First-principles data

compound	case	theory	remark	result
Pca2₁ ZrO₂(100) covered by Pnma CoB(001)	-	r2SCAN+rVV10 with HSE06 band edges	this method failed a lab check: a barrier's change between two metals on one substrate	electron Schottky barrier 1.70 eV; hole Schottky barrier 3.80 eV
Fm-3m ZrB12(100) on I41/amd TiO2(112)	-	r2SCAN+rVV10 with HSE06 band edges	this method failed a lab check: a barrier's change between two metals on one substrate	electron Schottky barrier 0.16 eV; hole Schottky barrier 3.43 eV
C₄₉-TiSi₂ on a Si(111) substrate, with Hf segregated at the interface	-	r2SCAN with HSE06 band edges	this method failed its lab check	electron Schottky barrier 0.46 eV; hole Schottky barrier 0.65 eV
Pnma GeSe(001) covered by P4/mmm CoPt(100)	-	r2SCAN+rVV10 with HSE06 band edges	this method failed a lab check: a barrier's change between two metals on one substrate	electron Schottky barrier 0.96 eV; hole Schottky barrier 0.37 eV
substitutional Pt on the Ti site at the Ti₃SiC₂(0001)/4H-SiC(0001) interface	areal density 3.05 × 10¹⁴ cm⁻²	HSE06	the cell has a built-in field; an idealized interface; the same calculation in r2SCAN failed its lab check on Si and Ge	n-type SBH 0.68 eV; Schottky barrier height for holes 2.45 eV
TiH2 on Si(110)	-	r2SCAN with HSE06 band edges	this method failed its lab check	electron Schottky barrier 0.40 eV; hole Schottky barrier 0.72 eV
IrSn on a 4H-SiC(000-1) substrate	-	r2SCAN with HSE06 band edges	this method failed its lab check	electron Schottky barrier 1.46 eV; hole Schottky barrier 1.68 eV
I-42d CdGeAs₂(110) covered by I4/mcm CuAl₂(110)	-	r2SCAN+rVV10 with HSE06 band edges	this method failed a lab check: a barrier's change between two metals on one substrate	electron Schottky barrier -0.20 eV; hole Schottky barrier 0.65 eV
VSn2 on diamond(001)	-	r2SCAN with HSE06 band edges	this method failed its lab check	electron Schottky barrier 4.31 eV; hole Schottky barrier 0.99 eV
a-B₀.₅Ti₀.₅O₁.₅N₀.₁₇ on 4H-SiC	-	r2SCAN with hybrid band edges	a learned potential made the glass; this method failed a lab check: barrier for electrons	conduction band offset (B₀.₅Ti₀.₅O₁.₅N₀.₁₇ minus 4H-SiC) 0.152 eV
Ti2Pd3 on Ge(111)	-	r2SCAN with HSE06 band edges	this method failed its lab check	electron Schottky barrier 0.53 eV; hole Schottky barrier 0.13 eV
Pt in place of Au at the interface of Au(001) on β-Ga2O3(100)	2.83×10¹⁴ per cm²	HSE06	an idealized interface; the same calculation in r2SCAN failed its lab check on Si and Ge	n-type SBH 0.47 eV; Schottky barrier height for holes 3.71 eV
FeB₄ on a BeTe(001) substrate	-	r2SCAN with HSE06 band edges	this method failed its lab check	electron Schottky barrier 1.66 eV; hole Schottky barrier 0.75 eV
Er3Si5 on Si(111), with segregated Au	-	r2SCAN with HSE06 band edges	this method failed its lab check; 4f levels left out	electron Schottky barrier 0.19 eV; hole Schottky barrier 0.93 eV
Ta3B4 on ZnSe(110)	-	r2SCAN with HSE06 band edges	this method failed its lab check	electron Schottky barrier 1.01 eV; hole Schottky barrier 1.28 eV
LaSi₂ on an AlP(001) substrate	-	r2SCAN with HSE06 band edges	this method failed a lab check: a barrier's change between two contacts on one III–V crystal; this method failed a lab check: a barrier's change between two nitrides or other such compounds on Si or Ge	electron Schottky barrier 0.82 eV; hole Schottky barrier 1.44 eV
Cmc2₁ Ag₂GeS₃(110) covered by P4/mbm Ta₃B₂(100)	-	r2SCAN+rVV10 with HSE06 band edges	this method failed a lab check: a barrier's change between two metals on one substrate	electron Schottky barrier 0.35 eV; hole Schottky barrier 1.27 eV
Ti₃AlC₂ on a ZnO(10-10) substrate	-	r2SCAN with HSE06 band edges	this method failed its lab check	electron Schottky barrier -0.30 eV; hole Schottky barrier 2.80 eV
P-4m2 Ga₂AsP(100) [zincblende (110)] covered by Pm-3n V₃Sb(110)	-	r2SCAN+rVV10 with HSE06 band edges	this method failed a lab check: a barrier's change between two metals on one substrate	electron Schottky barrier 1.30 eV; hole Schottky barrier 0.46 eV
TiSi₂ on an InP(100) substrate	-	r2SCAN with HSE06 band edges	this method failed a lab check: a barrier's change between two contacts on one III–V crystal; this method failed a lab check: a barrier's change between two nitrides or other such compounds on Si or Ge	electron Schottky barrier 0.33 eV; hole Schottky barrier 1.01 eV
Mo₂C on a GaN(10-10) substrate	-	r2SCAN with HSE06 band edges	this method failed its lab check	electron Schottky barrier 0.75 eV; hole Schottky barrier 2.40 eV
Pm-3m NdCd(111) on Fm-3m HfO2(111)	-	r2SCAN+rVV10 with HSE06 band edges	this method failed a lab check: a barrier's change between two metals on one substrate; 4f levels left out	electron Schottky barrier 0.67 eV; hole Schottky barrier 4.76 eV
NiSi on InGaP2(001)	-	r2SCAN with HSE06 band edges	this method failed a lab check: a barrier's change between two contacts on one III–V crystal; this method failed a lab check: a barrier's change between two nitrides or other such compounds on Si or Ge	electron Schottky barrier 0.73 eV; hole Schottky barrier 1.00 eV
IrSn on an InP(100) substrate	-	r2SCAN with HSE06 band edges	this method failed its lab check	electron Schottky barrier 0.31 eV; hole Schottky barrier 1.03 eV
Hf on a F-terminated diamond(111) substrate	-	r2SCAN with HSE06 band edges	this method failed its lab check	electron Schottky barrier 0.73 eV; hole Schottky barrier 4.57 eV
VSe₂/ML InSe	-	r2SCAN+rVV10 with HSE06 band edges	this method failed a lab check: a barrier's change between two contacts, against spectra	electron Schottky barrier 1.054 eV; hole Schottky barrier 1.358 eV
P3₁21 AlAsO₄(01-12) covered by Pm-3m LuPd(110)	-	r2SCAN+rVV10 with HSE06 band edges	this method failed a lab check: a barrier's change between two metals on one substrate	electron Schottky barrier 0.68 eV; hole Schottky barrier 5.55 eV
R-3m Sr₂NBr(10-14) covered by I-4 Zr₃Te(110)	-	r2SCAN+rVV10 with HSE06 band edges	this method failed a lab check: a barrier's change between two metals on one substrate	electron Schottky barrier 0.53 eV; hole Schottky barrier 2.35 eV
W on an AlGaSb₂(001) substrate	-	r2SCAN with HSE06 band edges	this method failed a lab check: a barrier's change between two contacts on one III–V crystal; this method failed a lab check: a barrier's change between two nitrides or other such compounds on Si or Ge	electron Schottky barrier 0.61 eV; hole Schottky barrier 0.24 eV
Y replacing Ti at the interface between C49-TiSi₂(010) and Si(001)	areal density 1.69 × 10¹⁴ cm⁻²	r2SCAN	a lone dopant may differ; an idealized interface; this method failed its lab check	n-type SBH 0.36 eV; Schottky barrier height for holes 0.42 eV
SrSi on AlGaAs2(001)	-	r2SCAN with HSE06 band edges	this method failed its lab check	electron Schottky barrier 1.04 eV; hole Schottky barrier 0.70 eV
amorphous Al0.7Si0.3O1.65 on GaN	-	r2SCAN with hybrid band edges	a learned potential made the glass; this method failed a lab check: barrier for electrons	conduction band offset (Al₀.₇Si₀.₃O₁.₆₅ minus GaN) 3.329 eV